Calculated properties

Task: estimate the HSE result for CsRbAg6Se4 (Cm, #8).
Answer: ΔE_mix vs. C2/m CsAg3Se2 and C2/m RbAg3Se2 1.647 meV per atom